First-principles data

Formula; Theory; Shortest distance across the interface [Å]; Interface dipole potential [eV]
rhombohedral Bi (01-12)/trigonal SrGeTeO6 (11-22); r2SCAN+rVV10; 2.19; -1.03